First-principles data

formula & case & method & remark & ΔG° at 25 °C [kJ mol⁻¹] \\
\hline
the aqueous conversion of [Ca(H2PO4)(H2O)7]⁺ (dodecahedral, singlet, ligand bound by 1 phosphoryl O, protonated at phosphoryl O ×2) to [Ca(H2PO4)(H2O)6]⁺ (capped trigonal prismatic, singlet, ligand bound by 1 phosphoryl O, protonated at phosphoryl O ×2) & balanced by liquid water; ligand, in any protonation state: phosphate & LC-ωPBE-D3(BJ)/SMD//B3LYP-D4 with no outer waters & not checked against measurements & -10.6 \\
aqueous conversion of [In(C2O4)2(H2O)2]⁻ (distorted octahedral, singlet, ligand bound by 4 carboxyl O) to [In(C2O4)2(H2O)3]⁻ (pentagonal bipyramidal, singlet, ligand bound by 4 carboxyl O) & balanced by liquid water; ligand, in any protonation state: oxalate & ωB97M-V/SMD//B3LYP-D4 with no outer waters & not checked against measurements & 11.0 \\
aqueous conversion of [Sb(C5H7O2)(OH)2] (seesaw, singlet, ligand bound by 2 carbonyl O) to [Sb(C5H7O2)(OH)2(H2O)] (square pyramidal, singlet, ligand bound by 2 carbonyl O) & balanced by liquid water; ligand, in any protonation state: acetylacetonate & ωB97M-V/SMD//B3LYP-D4 with no outer waters & not checked against measurements & 13.9 \\
aqueous conversion of [VO(OH)(H2O)4]⁺ (distorted octahedral, doublet) to [VO(OH)(H2O)3]⁺ (trigonal bipyramidal, doublet) & balanced by liquid water & LC-ωPBE-D3(BJ)/SMD//B3LYP-D4 with no outer waters & not checked against measurements & -4.4 \\
the aqueous conversion of [Ga(NH3)2(OH)(H2O)3]²⁺ (octahedral, singlet) to [Ga(NH3)2(OH)(H2O)2]²⁺ (trigonal bipyramidal, singlet) & balanced by liquid water & LC-ωPBE-D3(BJ)/SMD//B3LYP-D4 with no outer waters & not checked against measurements & -4.8 \\
aqueous conversion of [MoO2(C4H5O6)(OH)(H2O)] (distorted octahedral, singlet, ligand bound by 1 alcohol OH and 1 carboxyl O, protonated at alcohol O, carboxyl O and coordinated alcohol O) to [MoO2(C4H5O6)(OH)(H2O)] (octahedral, singlet, ligand bound by 1 alcohol O and 1 carboxyl O, protonated at alcohol O and carboxyl O ×2) & ligand, in any protonation state: L-tartrate & LC-ωPBE-D3(BJ)/SMD//B3LYP-D4 with no outer waters & not checked against measurements & 15.7 \\
aqueous conversion of [Mg(C2H3O2)(H2O)5]⁺ (octahedral, singlet, ligand bound by 1 carboxyl O) to [Mg(C2H3O2)(H2O)4]⁺ (octahedral, singlet, ligand bound by 2 carboxyl O) & balanced by liquid water; ligand, in any protonation state: acetate & ωB97M-V/SMD//B3LYP-D4 with no outer waters & not checked against measurements & 4.0 \\
aqueous conversion of [YCl(OH)(H2O)6]⁺ (dodecahedral, singlet) to [YCl(OH)(H2O)5]⁺ (pentagonal bipyramidal, singlet) & balanced by liquid water & PBE0-D3(BJ)/SMD//B3LYP-D4 with no outer waters & not checked against measurements & 0.2 \\
the aqueous conversion of [MoO2Cl2(H2O)2] (distorted octahedral, singlet) to [MoO2Cl2(H2O)] (trigonal bipyramidal, singlet) & balanced by liquid water & LC-ωPBE-D3(BJ)/SMD//B3LYP-D4 with no outer waters & not checked against measurements & 17.4 \\
aqueous conversion of [Fe(C3H2O4)(H2O)4]⁺ (octahedral, sextet, ligand bound by 2 carboxyl O) to [Fe(C3H3O4)(OH)(H2O)3]⁺ (octahedral, sextet, ligand bound by 2 carboxyl O, protonated at carboxyl O) & balanced by liquid water; ligand, in any protonation state: malonate & r2SCAN-D4/SMD//B3LYP-D4 with no outer waters & not checked against measurements & 19.1 \\
aqueous conversion of [Ti(NH2O)(OH)3(H2O)] (roughly octahedral, singlet, ligand bound by 1 O on N and 1 amine N) to [Ti(NH2O)(OH)3(H2O)2] (pentagonal bipyramidal, singlet, ligand bound by 1 O on N and 1 amine N) & balanced by liquid water; ligand, in any protonation state: hydroxylamine & LC-ωPBE-D3(BJ)/SMD//B3LYP-D4 with no outer waters & not checked against measurements & 24.3 \\
aqueous conversion of [Zn(C6H6O7)(H2O)3] (octahedral, singlet, ligand bound by 1 alcohol OH and 2 carboxyl O, protonated at carboxyl O and coordinated alcohol O) to [Zn(C6H6O7)(H2O)5] (octahedral, singlet, ligand bound by 1 carboxyl O, protonated at alcohol O and carboxyl O) & balanced by liquid water; ligand, in any protonation state: citrate & LC-ωPBE-D3(BJ)/SMD//B3LYP-D4 with no outer waters & not checked against measurements & 19.6 \\
aqueous conversion of [TeCl2(OH)2(H2O)] (distorted square pyramidal, singlet) to [TeCl2(OH)2(H2O)2] (octahedral, singlet) & balanced by liquid water & PBE0-D3(BJ)/SMD//B3LYP-D4 with no outer waters & not checked against measurements & 25.4 \\
the aqueous conversion of [RuO2F(OH)2]⁻ (trigonal bipyramidal, singlet) to [RuO2F(OH)2]⁻ (trigonal bipyramidal, triplet) & - & ωB97M-V/SMD//B3LYP-D4 with no outer waters & not checked against measurements; a closed shell was kept, though an open one is lower & -1.2 \\
the aqueous conversion of [Bi(NH3)2(OH)(H2O)3]²⁺ (roughly octahedral, singlet) to [Bi(NH3)2(OH)(H2O)]²⁺ (seesaw, singlet) & balanced by liquid water & PBE0-D3(BJ)/SMD//B3LYP-D4 with no outer waters & not checked against measurements & 0.3 \\
aqueous conversion of [Ta(C5H7O2)(OH)4] (octahedral, singlet, ligand bound by 2 carbonyl O) to [TaO(C5H7O2)(OH)2] (square pyramidal, singlet, ligand bound by 2 carbonyl O) & balanced by liquid water; ligand, in any protonation state: acetylacetonate & PBE0-D3(BJ)/SMD//B3LYP-D4 with no outer waters & not checked against measurements & 17.5 \\